Simulation summary

HI* dissociation into H* and I* on CH2CHCHCH2-covered Ru(0001) (CH2CHCHCH2 coverage 2.0 nm⁻²), A = 1.02 nm² | harmonic transition-state theory on r2SCAN+rVV10//rev-vdW-DF2 (remark: the same calculation in rev-vdW-DF2 missed its lab check on clean surfaces' barriers) | log10 k_fwd (s⁻¹) at 200 °C 11.8 | log10 k_fwd (s⁻¹) at 300 °C 12.0 | log10 k_fwd (s⁻¹) at 400 °C 12.1 | log10 of the reverse reaction rate per site in s⁻¹ at unit coverages and 300 °C -10.2
the reaction Rh(EtCp)(chd)* → Rh(cyclo[CH2CHCHCHCHCH])(EtCp)* + H* on Rh(111) precovered with 10.2 H per nm², 1.57 nm² cell, chd: 1,3-cyclohexadiene | harmonic transition-state theory on RPBE//rev-vdW-DF2 (remark: may be too fast, as any rise to the separated fragments isn't counted; the reactant is unbound in this method, so this means little) | log10 k_fwd (s⁻¹) at 200 °C 5.0 | log10 k_fwd (s⁻¹) at 300 °C 6.4 | log10 k_fwd (s⁻¹) at 400 °C 7.4
reaction Ir(C2H4)2(acac)* → Ir(C2H4)2* + acac* on Ir(111) precovered with 7.4 Si per nm², 1.61 nm² cell, acac: acetylacetonate | harmonic transition-state theory on rev-vdW-DF2 (remark: this method missed its lab check on clean surfaces' barriers; may be too fast, as any rise to the separated fragments isn't counted) | log10 k_fwd (s⁻¹) at 200 °C 9.5 | log10 k_fwd (s⁻¹) at 300 °C 10.0 | log10 k_fwd (s⁻¹) at 400 °C 10.4 | log10 of the reaction probability per gas-surface collision at 300 °C 0.0